First-principles data

compound, system, method, remark, surface-normal component of the infrared intensity per cell [km/mol]
low-cristobalite SiO₂(101) (single-silanol coverage: 4.9 nm⁻²), "band of the Hf-O stretch of OH bonded to Hf (mixed with the bend of OH bonded to Hf; the 3rd highest in wavenumber of 3 such; 2 modes per cell) at the reacting site before the step Hf-O-H* + SiCl4 → Hf-O-SiCl3* + HCl (earlier: HfCl4 binds at O-H and loses Cl as HCl, then H2O replaces the grafted group's Cl with OH, releasing HCl (three times)), cell area 1.6 nm²", GGA-PBEsol, not checked against measurements, 2.5